Within r²SCAN, Pd₂Cu₈Zn intermetallic (space group No. 2) is found to have a principal component of the electric field gradient at the palladium site of -1.70 ×10²¹ V/m², a (Vxx − Vyy)/Vzz at the Pd site of 0.22, a Pd quadrupolar coupling constant CQ (absolute value) of 27.1 MHz, a highest nuclear quadrupole resonance frequency of palladium of 8.04 MHz, a principal component of the electric field gradient at the zinc site of -2.34 ×10²¹ V/m² and a (Vxx − Vyy)/Vzz at the Zn site of 0.51. Within r2SCAN+rVV10, InBi₂ intermetallic (space group No. 11) is found to have an ε1 at 633 nm of -7.7 and an ε2 at 633 nm of 31. Within r2SCAN+U, Mg30ZnFeO32 (space group P4/mmm) is found to have a mean Mg Bader volume of 4.5 Å^3, a mean Zn Bader volume of 8.5 Å^3, a mean Fe Bader volume of 9.0 Å^3 and a mean O Bader volume of 14.0 Å^3. Within r²SCAN, Sc4PdZn3 (space group P4/mmm) is found to have a bare intraband plasma frequency ħω_p of 4.45 eV, a lowest bare plasma energy over all polarisations of 4.03 eV, an energy of the lowest plasmon mode of 13.36 eV, a LSPR quality factor −ε′/ε″ (λ = 633 nm) of 0.17, a total solar absorptance of an opaque surface of 46 % and a T_lum (film thickness 10 nm) of 36 %. Within r²SCAN, AgZn₃Al₄ intermetallic (space group No. 12) is found to have an ε″ (interband, 0.5 eV) of 169, an ε″ (interband, 0.75 eV) of 96, an ε″ (interband, 1 eV) of 75, an ε″ (interband, 1.25 eV) of 64, an ε″ (interband, 1.5 eV) of 47 and an ε″ (interband, 2 eV) of 28. MnNi₆Rh₂ intermetallic (space group No. 12) was studied in r²SCAN, where its modulus of elasticity in shear equals 92.9 GPa, its Young's modulus of elasticity equals 240 GPa, its Poisson's coefficient ν equals 0.29, its D_calc equals 9.66 g/cm3, its bulk modulus (K) equals 194 GPa and its A^U equals 1.1. Within r2SCAN+U, the lithium nickel niobium oxide Li₄NiNbO₆ (space group No. 5) is found to have an E_form of -2.3 eV/atom. Within r²SCAN, sigma-Ta2Al (space group P42/mnm) is found to have an occupation n_5d per Ta atom of 4.1, an occupied Ta 5d band center relative to the Fermi level of -2.04 eV, an occupation n_3p per Al atom of 2.4 and an occupied Al 3p band center relative to the Fermi level of -3.30 eV. La₂ScPd₃Al₄ intermetallic (space group No. 115) was studied in r²SCAN, where its ωp equals 3.60 eV, its rms electron group velocity at EF equals 3.63 ×10⁵ m/s, its product of electrical resistivity ρ and carrier mean free path λ equals 15.2 ×10⁻¹⁶ Ω m², its minimum unscreened plasma frequency equals 1.70 eV, its maximum Drude plasma frequency equals 4.24 eV and its figure of merit ρλ along the optimal transport axis equals 11.0 ×10⁻¹⁶ Ω m². Hf3CuAu2Zn3 (space group P-62m) was studied in r²SCAN, where its occupation n_3d per Zn atom equals 9.9 and its occupied Zn 3d band center relative to the Fermi level equals -7.36 eV. Within r²SCAN, HfMn₄Ni₁₅ intermetallic (space group No. 123) is found to have a mean Hf Bader volume of 11.7 Å^3, a mean Mn Bader volume of 10.1 Å^3 and a mean Ni Bader volume of 11.8 Å^3. Within r²SCAN, Ba2GaSn3 (space group Pmm2) is found to have a bare intraband plasma frequency ħω_p of 3.90 eV, a lowest bare plasma energy over all polarisations of 2.44 eV, an energy of the lowest plasmon mode of 10.43 eV, a total solar absorptance of an opaque surface of 50 %, a T_lum (film thickness 10 nm) of 33 % and a hyperbolic window width of 0.00 eV. Within r²SCAN, BaFeAsO (space group No. 129) is found to have a Ba 5d PDOS at EF (states/eV/Ba atom) of 0.11, a Fe 3d PDOS at EF (states/eV/Fe atom) of 0.68, an As 4s PDOS at EF (states/eV/As atom) of 0.015, an As 4p PDOS at EF (states/eV/As atom) of 0.085 and an O 2p PDOS at EF (states/eV/O atom) of 1.74. Within r²SCAN, Sr2CuAu6Si (space group R-3m) is found to have an average Bader charge of Sr of 1.51 e, an average Bader charge of Cu of 0.22 e, an average Bader charge of Au of -0.76 e and an average Bader charge of Si of 1.32 e. Within r2SCAN+U, the lithium manganese titanium fluoride LiMnTiF₆ (space group No. 150) is found to have a TCW of -6.6 K. Within r2SCAN+rVV10, the calcium silver fluoride CaAg₂F₆ (space group No. 2) is found to have a mean atomic spin moment of silver including its induced spin density of 1 μ_B. Within r²SCAN, HfMnAl2 (space group Cmcm) is found to have a μ0M of 0.50 T and a Fermi-level spin polarization of -11 %. the vanadium chromium silicide V₆CrSi (space group No. 200) was studied in r²SCAN, where its average Bader charge of V equals 0.38 e, its average Bader charge of Cr equals -0.80 e and its average Bader charge of Si equals -1.47 e. Within r²SCAN, SrPdIn₂ intermetallic (space group No. 63) is found to have an occupation n_4d per Pd atom of 9.4, an occupied Pd 4d band center relative to the Fermi level of -3.17 eV, an occupation n_5s per In atom of 1.3, an occupied In 5s band center relative to the Fermi level of -5.60 eV, an occupation n_5p per In atom of 2.3 and an occupied In 5p band center relative to the Fermi level of -2.48 eV. Within r²SCAN, Rh₅Ir₂Zn intermetallic (space group No. 139) is found to have a B0 of 270 GPa. the tin tantalum oxide SnTaO₃ (space group No. 5) was studied in HSE06, where its calculated minimum vertical gap between the valence and conduction bands equals 0.11 eV and its calculated band gap in the presence of spin-orbit coupling equals 0.00 eV. Within r²SCAN, ZrRu₃Ga₂ intermetallic (space group No. 123) is found to have an average interband contribution to Im(ε) in the 800–2500 nm range of 13. beta-LaB₅O₉ was studied in r²SCAN, where its hydrostatic pressure coefficient of the energy gap equals 72.0 meV/GPa, its calculated band gap volume deformation potential equals -6.77 eV, its calculated hydrostatic deformation potential of the lowest direct gap (dE/d ln V) equals -7.01 eV and its bulk modulus (K) equals 94.1 GPa. Ba₄LaCrTi₄O₁₅ (space group No. 65) was studied in r2SCAN+U, where its mean Ba Bader volume equals 20.2 Å^3, its mean La Bader volume equals 17.7 Å^3, its mean Cr Bader volume equals 7.5 Å^3, its mean Ti Bader volume equals 6.8 Å^3 and its mean O Bader volume equals 12.0 Å^3.